Computed values

At the DD-PBE0 on HSE06 geometries level, Mg on In's site next to Mo on In's site in bixbyite In2O3 (space group Ia-3) (charge +1, spin 1/2, on the In site with 6 O at a mean 2.18 Å and the In site with 6 O at a mean 2.19 Å, about C1 symmetry, nucleus: Mo with 6 O at 1.81 to 2.20 Å, part of the defect and with the most spin) (remark: not checked against measurements) shows a quadrupole coupling constant e²qQ/h of ⁹⁵Mo of -4.40 MHz.